Computed values

| formula | case | functional | near-Fermi-level density of states (DOS, window half-width ≈ 0.2 eV) [states/eV per atom] |
|---|---|---|---|
| MgScNi | (001) surface slab, film thickness ~8 Å, plane indexed on the ordered lattice, In replacing the outermost Mg atoms | HSE06 | 0.428 |